Computed values

| compound | space group | functional | result |
|---|---|---|---|
| orthorhombic AuCu<sub>2</sub>Si | Pmmm | r2SCAN meta-GGA | occupation n_3d per Cu atom 9.7; DOS-weighted average of E − E<sub>F</sub> over occupied Cu 3d states -3.30 eV; occupation n_5d per Au atom 9.7; DOS-weighted average of E − E<sub>F</sub> over occupied Au 5d states -5.35 eV; occupation n_3p per Si atom 3.1; DOS-weighted average of E − E<sub>F</sub> over occupied Si 3p states -4.65 eV |
| monoclinic Br<sub>8</sub>In<sub>2</sub>RbU | P2/m | r²SCAN+rVV10 | occupation n_4p per Rb atom 6.0; DOS-weighted average of E − E<sub>F</sub> over occupied Rb 4p states -10.69 eV; occupation n_5s per In atom 1.6; DOS-weighted average of E − E<sub>F</sub> over occupied In 5s states -3.28 eV; occupation n_5p per In atom 1.0; occupation n_6d per U atom 2.2 |
| monoclinic LaMnZn<sub>11</sub> | C2/m | r2SCAN meta-GGA | occupation n_5d per La atom 3.4; DOS-weighted average of E − E<sub>F</sub> over occupied La 5d states -2.17 eV; occupation n_4f per La atom 0.2; DOS-weighted average of E − E<sub>F</sub> over occupied La 4f states -1.81 eV; occupation n_3d per Mn atom 5.8; DOS-weighted average of E − E<sub>F</sub> over occupied Mn 3d states -3.13 eV |
| tetragonal Br<sub>4</sub>HgNa<sub>4</sub> | I4/m | r²SCAN+rVV10 | occupation n_5d per Hg atom 10; occupied Hg 5d band center relative to the valence band maximum -4.14 eV; occupation n_4p per Br atom 5.8; occupied Br 4p band center relative to the valence band maximum -0.96 eV |
| triclinic C<sub>14</sub>H<sub>17</sub>Cl<sub>3</sub>CuN<sub>2</sub>O<sub>2</sub> | P-1 | r²SCAN+rVV10 | occupation n_2p per N atom 3.3; occupied N 2p band center relative to the valence band maximum -4.83 eV; occupation n_1s per H atom 0.6; occupied H 1s band center relative to the valence band maximum -5.27 eV; occupation n_3d per Cu atom 9.3; occupied Cu 3d band center relative to the valence band maximum -2.75 eV |
| cubic Ba<sub>2</sub>LaO<sub>6</sub>Sb | Fm-3m | r2SCAN meta-GGA | occupation n_5p per Ba atom 5.9; occupied Ba 5p band center relative to the valence band maximum -11.11 eV; occupation n_5d per La atom 1.4; occupied La 5d band center relative to the valence band maximum -2.31 eV; occupation n_4f per La atom 0.3; occupied La 4f band center relative to the valence band maximum -1.27 eV |
| monoclinic AsF<sub>6</sub>I<sub>2</sub> | C2/m | r²SCAN+rVV10 | occupation n_4s per As atom 0.6; occupied As 4s band center relative to the valence band maximum -10.84 eV; occupation n_4p per As atom 0.9; occupied As 4p band center relative to the valence band maximum -7.10 eV; occupation n_5p per I atom 4.4; occupied I 5p band center relative to the valence band maximum -2.50 eV |
| tetragonal Ir<sub>4</sub>La<sub>2</sub>ScSi<sub>3</sub> | P-4m2 | r2SCAN meta-GGA | occupation n_5d per La atom 2.2; DOS-weighted average of E − E<sub>F</sub> over occupied La 5d states -2.94 eV; occupation n_4f per La atom 0.2; DOS-weighted average of E − E<sub>F</sub> over occupied La 4f states -2.25 eV; occupation n_3d per Sc atom 1.9; DOS-weighted average of E − E<sub>F</sub> over occupied Sc 3d states -2.63 eV |